Task: estimate the r2SCAN+rVV10 on rescaled rev-vdW-DF2 geometries result for N in place of one Al atom in the top plane of the Al/Ir-terminated IrAl(110) surface (N relaxes off the site) (remark: the same calculation in rev-vdW-DF2 missed its lab check on pure metals; metastable, as the impurity lies lower away from the site).
Answer: ΔE for host + NH₃(g) → host with N in place of one Al + 3/2 H₂(g) + Al(s) 4.82 eV and segregation energy relative to the equivalent site 4.4 Å below the surface (negative if this site is favored) -1.65 eV